Calculated properties

At the PBEsol on r2SCAN geometries level, V migration by the vacancy mechanism in RuAl [Pm-3m] (starting from V on Ru's site and a vacancy of Ru, whose lowest pair has V moved to Al's site) (remark: not checked against measurements; an upper bound; activation energies built on it missed their lab check) shows a migration barrier in all three dimensions of 2.23 eV and a peak energy of the highest impurity–vacancy exchange step, measured from the most strongly bound impurity–vacancy pair of 1.88 eV.
At the PBEsol on r2SCAN geometries level, Be diffusing by the vacancy mechanism in intermetallic Ni2Al3 [P-3m1, trigonal] (on Al's site, paired with a vacancy of Al) (remark: not checked against measurements; an upper bound; activation energies built on it missed their lab check) shows a migration energy in the (001) plane of 0.97 eV, an upper limit on the migration energy for diffusion in all three dimensions of 1.12 eV and a peak energy of the highest impurity–vacancy exchange step, measured from the most strongly bound impurity–vacancy pair of 0.97 eV.
At the RPBE on r2SCAN geometries level, Y diffusing by the vacancy mechanism in Re [P6_3/mmc, hexagonal] (on Re's site, paired with a vacancy of Re) (remark: not checked against measurements) shows an energy barrier for migration parallel to [001] of 1.94 eV, an upper limit on the migration energy for diffusion in all three dimensions of 1.99 eV and a peak energy of the highest impurity–vacancy exchange step, measured from the most strongly bound impurity–vacancy pair of 1.94 eV.
At the PBEsol level, C diffusing interstitially in zinc-blende GaP (path: the lowest for long-range travel, charge +2) (remark: not checked against measurements) shows an E_mig of 1.27 eV, a pressure derivative of the migration barrier, dE_m/dP of 4.2 Å^3, a strain derivative of the migration barrier for biaxial strain in the (001) plane (tensile positive), minimum over orientations of -67 meV/%, a rate of change of the diffusion barrier with equibiaxial tensile strain in the (001) plane, highest value over orientations of 61 meV/%, a smallest signed change in migration barrier per unit tensile strain over all orientations, uniaxial stress along [110] of -64 meV/% and a maximum strain derivative of the migration barrier over orientations, uniaxial stress along [110] (tensile strain positive) of 53 meV/%.